{"compound": "Au3Cu13", "space_group": "Amm2", "system": "neutral Au vacancy (next to 1 Au and 11 Cu), 32-atom cell", "method": "r2SCAN meta-GGA", "mean density of states in a window of roughly ±0.4 eV centred on EF [states/eV per atom]": 0.296}
{"compound": "(110) Al1 La2 Mg1 surface", "space_group": "Fm-3m", "system": "5.4-Å-thick slab", "method": "HSE06 hybrid DFT", "vacuum work function [eV]": 3.01}
{"compound": "Al2 Cu1 Pt3", "space_group": "P4/mmm", "method": "MS-PBEl", "mean density of states in a window of roughly ±0.4 eV centred on EF [states/eV per atom]": 0.312}
{"compound": "(10-10) Al3 Mn1 Si2 Y3 surface", "space_group": "P-62m", "system": "11.8-Å-thick slab", "method": "DFT (PBEsol)", "remark": "not the ground state", "mean nearest-neighbour distance [Å]": 2.688, "slab thickness between the outermost nuclei [Å]": 10.67, "minimum atomic pair distance r_min [Å]": 2.600}